Computed values

Calculations on Zn3(AsO4)2 (space group C2/c) with DFT (r2SCAN) yield a dNN(As–O) of 1.67 angstrom and a dNN(Zn–O) of 1.89 angstrom.

With r2SCAN+rVV10, we obtain for KMgBi (space group P4/nmm) a dNN(Mg–Bi) of 2.98 angstrom and a dNN(K–Bi) of 3.65 angstrom.

With DFT (r2SCAN), we obtain for LaZn2 (space group Fd-3m) a distance between nearest zinc atoms of 2.81 angstrom and a dNN(La–Zn) of 3.29 angstrom.

With DFT (r2SCAN), we obtain for AuBaGa2Ge (space group P4mm) a dNN(Au–Ga) of 2.63 angstrom, a dNN(Au–Ge) of 2.63 angstrom and a dNN(Ba–Ga) of 3.47 angstrom.

With r2SCAN+rVV10, we obtain for C14H14N4O2 (space group P21/c) a dNN(H–N) of 1.03 angstrom, a dNN(C–H) of 1.08 angstrom, a dNN(C–O) of 1.24 angstrom, a dNN(C–N) of 1.34 angstrom and a distance between nearest carbon atoms of 1.39 angstrom.

With DFT (r2SCAN), we obtain for Al2Pd5Sc (space group I4/mmm) a dNN(Pd–Al) of 2.55 angstrom and a dNN(Sc–Pd) of 2.86 angstrom.

Calculations on CuGaIrTa (space group F-43m) with DFT (r2SCAN) yield a dNN(Ir–Ga) of 2.66 angstrom and a dNN(Ta–Cu) of 2.66 angstrom.

With DFT (r2SCAN), we obtain for GaLaNiRhSn (space group P4/nmm) a dNN(Rh–Ga) of 2.48 angstrom, a dNN(Ni–Sn) of 2.56 angstrom and a dNN(La–Ni) of 3.29 angstrom.

Calculations on Ag5Mg (space group Amm2) with DFT (r2SCAN) yield a distance between nearest silver atoms of 2.89 angstrom and a dNN(Mg–Ag) of 2.89 angstrom.

With r2SCAN+U, we obtain for NiO6Pb2Zn (space group R3) a dNN(Zn–O) of 2.03 angstrom, a dNN(Ni–O) of 2.05 angstrom and a dNN(Pb–O) of 2.13 angstrom.

With r2SCAN+rVV10, we obtain for C4H12I5N (space group C2/c) a dNN(C–H) of 1.09 angstrom, a dNN(C–N) of 1.49 angstrom and a distance between nearest iodine atoms of 2.84 angstrom.

With DFT (r2SCAN), we obtain for HfNp3O12Rb2 (space group R-3m) a dNN(Np–O) of 1.98 angstrom, a dNN(Hf–O) of 2.07 angstrom and a dNN(Rb–O) of 3.36 angstrom.

Calculations on MnPu2Rb2Se6 (space group C2/m) with r2SCAN+rVV10 yield a dNN(Mn–Se) of 2.71 angstrom, a dNN(Pu–Se) of 2.83 angstrom and a dNN(Rb–Se) of 3.41 angstrom.

Calculations on Sc2CS (space group P63/mmc) with DFT (r2SCAN) yield a dNN(Sc–C) of 2.34 angstrom and a dNN(Sc–S) of 2.66 angstrom.

With DFT (r2SCAN), we obtain for Nb4NiAs (space group P4/mcc) a distance between nearest arsenic atoms of 2.53 angstrom, a distance between nearest nickel atoms of 2.53 angstrom and a dNN(Nb–Ni) of 2.60 angstrom.

With DFT (r2SCAN), we obtain for Ag2W2O7 (space group C2/m) a dNN(W–O) of 1.76 angstrom and a dNN(Ag–O) of 2.33 angstrom.